Computed values

Crystal & System & Method & Remark & C_Q(¹⁷O) [MHz] & Quadrupolar asymmetry \\
\hline
amorphous phase of In-Ga-Zn-O with 1:2:1 cation stoichiometry & O atom (bonded to 1 In, 2 Ga and 1 Zn; 3.70 Å from the defect) at an O vacancy holding one H (charge +1; as H on metal; the missing O was bonded to 2 Ga and 1 Zn; nearest metals Ga at 1.6 Å, Zn at 2.6 Å, Ga at 2.7 Å, Ga at 2.9 Å and Ga at 3.1 Å) & DFT (r2SCAN) & such values missed their lab check; a learned potential made the glass & 1.15 & 0.50 \\
amorphous InGaO_x (In/Ga = 1/2) & O atom (bonded to 2 In and 1 Ga; 3.84 Å from the defect) at interstitial H (charge -1; as a hydroxyl; nearest metals Ga at 2.5 Å, In at 2.7 Å, Ga at 3.1 Å, In at 3.2 Å and Ga at 3.2 Å) & DFT (r2SCAN) & such values missed their lab check; a learned potential made the glass; the structure isn't a minimum in HSE06; metals trap two of the electrons, and in HSE06 such forms are almost never as stable as charge +1; includes a lasting rearrangement of the glass & 5.60 & 0.38 \\